crystal; symmetry; system; theory; 50% quantile of the κL-weighted phonon frequency distribution for a 100 nm grain size [1/cm]; 90% quantile of the κL-weighted phonon frequency distribution for a 100 nm grain size [1/cm]
Nb3O7F; Cm; at 300 K; r²SCAN; 126; 469
rosiaite-type MnSb2O6; -; temp. 300 K; r2SCAN+U; 96; 313